At the rev-vdW-DF2 level, an ordered monolayer of the sulfonic acid C12H26O3S (R-SO3H → RSO3* + H*, R = dodecyl, H* on a surface anion) on unmodified RuO₂ (110) surface (2.55 molecules per square nanometre, with 1 in the computational cell) (remark: this kind of calculation missed its lab check; r2SCAN+rVV10's magnetism here may be an artefact; such tilts were far too large; without spin, though the layer may be magnetic) shows a θ_tilt of the chains (vs surface normal) of 63 degrees.